Calculated properties

[one-shot HSE06 on r²SCAN+rVV10 orbitals and geometries] free-standing (010) slab of polar orthorhombic (Pca21) ZrO2 with 6 cation layers, polar axis: c, adsorbed H2O: 1 per face, cell area: 27 Å² (remark: not checked against measurements; sensitive to the arrangement of H; the k-mesh can miss a band edge): χ (bulk CBM, two-surface average) = 2.05 eV
[r²SCAN+rVV10] a free-standing (001) film of 6 cation layers cut from tetragonal (P42/nmc) HfO2, indexed on a 3.6 × 3.6 × 5.2 Å cell, with 2 NH3 taken up on each face per 25 Å² cell (remark: not checked against measurements; it may have no barrier to the lower form; sensitive to the arrangement of H; only metastable; the k-mesh can miss a band edge): χ (bulk CBM, two-surface average) = -0.54 eV